Pb5Ba (space group P6/mmm); DFT-r2SCAN; density: 9.737 g cm⁻³; average nearest-neighbor distance ⟨d_NN⟩: 3.329 Å; unit-cell parameter a: 5.634 Å; c-axis lattice parameter: 7.279 Å; mean first-shell distance at the Pb site: 3.416 Å